r2SCANh predicts that Pb2CdSnSe4 (space group R3m) has a calculated minimum direct band gap of 0.862 eV.